DFT results

Compound & System & Theory & Remark & Mixing energy relative to isostructural ZrSnTe₄ and HfSnTe₄ sheets [meV per atom] \\
\hline
ordered Hf₀.₇₅Zr₀.₂₅SnTe₄ & sheet & DFT (PBEsol) & doubtful: it includes the strain energy of another functional's geometry & -0.150 \\